Formula & Space group & Theory & ρλ product along the least favorable axis [×10⁻¹⁶ Ω m²] \\
\hline
Ca4Ga2Ge5 & P2/m & DFT (r2SCAN) & 38.4 \\
Sc3Pd4Al & I4/mmm & DFT (r2SCAN) & 11.6 \\